First-principles data

[HSE06] Sn replacing Ga, with added F, close to the interface of the a-SiO2/a-InGaZnO4 heterostructure, model no. 2, a-InGaZnO4 side of interface 1, d = 2.5 Å (remark: one site in one model; includes a wider rearrangement of the stack; its depth differs with its charge; not checked against measurements): Eb(F) referenced to F interstitial 7.0 Å inside a-InGaZnO4, bound > 0, EF = EV of a-InGaZnO4 = -1.72 eV